DFT results

HSE06 (partly with r2SCAN force constants) + T-matrix and Boltzmann transport run on wurtzite gallium nitride (P63mc), Ir substitutional on Ga (Ir_Ga), defect charge +2, conc. 1E20 cm-3, w/o free-carrier scattering, directional avg. (remark: the same calculation in r2SCAN missed its lab check on dopants that give free carriers; the defect's scattering is probably a little low; from a small supercell, whose images affect the defect strongly) finished: LTC at room temperature with the defect modelled solely by changes in interatomic force constants = 149 W/m·K